Relaxed structures from a DFT study of the etch step *Al + *OH + HCl(g) → *Al-Cl + H2O(g) (HCl turning OH into H2O) on hydroxylated α-Al2O3(0001), with 15.3 bridging OH per nm²

They can include metastable forms and reference structures, such as a clean host or a free molecule. Learned potentials proposed many of the starting structures, and made any amorphous part.

A slab (Al49ClH20O83), relaxed in r2SCAN+rVV10 with the first 35 atoms held:
153
Lattice="12.5758 0 0 -6.2879 10.891 0 0 0 22.5" pbc="T T F"
Al 0.001 0 6
Al 8.085 1.556 6
Al 3.594 3.112 6
Al -0.897 4.668 6
Al 7.187 6.224 6
Al 2.696 7.78 6
Al -1.796 9.335 6
O 11.002 0.59 6.137
O 1.299 1.069 6.137
O 3.871 1.453 6.137
O 6.511 2.146 6.137
O 9.383 2.625 6.137
O -0.621 3.009 6.137
O 2.019 3.702 6.137
O 4.892 4.181 6.137
O 7.464 4.565 6.137
O -2.472 5.258 6.137
O 0.401 5.737 6.137
O 2.972 6.121 6.137
O 5.612 6.814 6.137
O -4.091 7.293 6.137
O -1.519 7.677 6.137
O 1.121 8.369 6.137
O 3.994 8.848 6.137
O 6.565 9.233 6.137
O -3.37 9.925 6.137
O -0.498 10.404 6.137
O 2.074 10.789 6.137
Al 5.391 1.038 7.002
Al 0.899 2.594 7.002
Al 8.984 4.149 7.002
Al 4.492 5.705 7.002
Al 0.001 7.261 7.002
Al -4.491 8.817 7.002
Al 3.594 10.373 7.002
Al 2.694 0.519 7.282
Al 10.78 2.075 7.283
Al 6.29 3.632 7.277
Al 1.796 5.187 7.28
Al -2.694 6.743 7.282
Al 5.389 8.297 7.282
Al 0.9 9.853 7.277
O 4.273 0.064 8.279
O 6.792 0.561 8.273
O 9.6 0.931 8.275
O -0.208 1.616 8.295
O 2.295 2.109 8.288
O 5.11 2.492 8.269
O 7.869 3.179 8.276
O 10.382 3.671 8.274
O 0.615 4.043 8.275
O 3.376 4.734 8.275
O 5.89 5.228 8.274
O 8.697 5.603 8.277
O -1.116 6.29 8.278
O 1.396 6.782 8.275
O 4.204 7.155 8.275
O 6.967 7.852 8.287
O -3.096 8.344 8.282
O -0.284 8.712 8.272
O 2.478 9.4 8.277
O 4.995 9.888 8.286
O -4.78 10.269 8.293
Al 8.092 1.558 9.147
Al 3.6 3.118 9.144
Al -0.896 4.666 9.149
Al 2.692 7.776 9.15
Al -1.79 9.332 9.145
Al 7.183 6.224 9.152
Al 6.284 10.882 9.168
Al 5.407 1.04 9.594
Al 0.897 2.589 9.621
Al 8.978 4.156 9.608
Al 4.484 5.71 9.61
Al -0.008 7.261 9.609
Al -4.501 8.817 9.626
Al 3.586 10.366 9.612
O 3.894 1.701 10.428
O -0.684 10.296 10.446
O 8.358 0.121 10.456
O 11.183 0.479 10.458
O 1.121 0.933 10.525
O 6.698 2.035 10.458
O 9.193 2.523 10.454
O -0.625 3.235 10.455
O 2.205 3.591 10.461
O 4.705 4.083 10.462
O 7.458 4.787 10.457
O -2.291 5.149 10.462
O 0.208 5.632 10.46
O 2.959 6.34 10.457
O 5.79 6.7 10.461
O 8.291 7.185 10.467
O -1.531 7.907 10.454
O 1.296 8.257 10.46
O 3.798 8.733 10.46
O 6.575 9.458 10.525
O -3.212 9.829 10.491
Al 2.771 0.577 11.323
Al 10.766 2.088 11.373
Al 6.29 3.627 11.383
Al 1.788 5.183 11.384
Al -2.699 6.741 11.393
Al 5.37 8.276 11.405
Al 0.896 9.853 11.382
Al 8.058 1.575 11.718
Al 3.579 3.156 11.727
Al -0.927 4.692 11.72
Al 7.157 6.232 11.721
Al 2.653 7.795 11.72
Al -1.817 9.354 11.717
Al 12.5 0.019 11.759
O 2.442 1.997 12.539
O 4.088 0.01 12.561
O 6.93 0.444 12.598
H 4.837 0.628 12.612
O 9.596 1.107 12.556
O -0.466 1.569 12.598
H 0.304 2.161 12.643
O 5.114 2.649 12.55
O 7.659 3.094 12.621
O 10.51 3.57 12.597
H 8.414 3.707 12.647
O 0.612 4.206 12.561
O 3.159 4.661 12.63
O 6.028 5.095 12.595
O 8.699 5.766 12.565
O -1.327 6.21 12.623
O 1.524 6.664 12.6
O 4.182 7.295 12.565
O 6.701 7.708 12.644
O -2.95 8.223 12.577
O -0.28 8.881 12.559
O 2.259 9.318 12.62
O 5.049 9.764 12.579
H 3.028 9.914 12.642
H 3.9 5.291 12.654
H -0.58 6.83 12.654
H 7.43 8.33 12.797
H 7.314 0.161 13.431
H 2.656 1.661 13.413
H -1.678 3.275 13.424
H 6.402 4.824 13.437
H 1.907 6.39 13.437
Cl -4.854 10.392 13.432
H 9.77 1.356 13.463
H 5.286 2.861 13.467
H 0.781 4.456 13.469
H 8.876 5.994 13.477
H 4.382 7.533 13.47
H -2.652 8.003 13.461
H -0.112 9.124 13.469
H 5.405 9.568 13.451
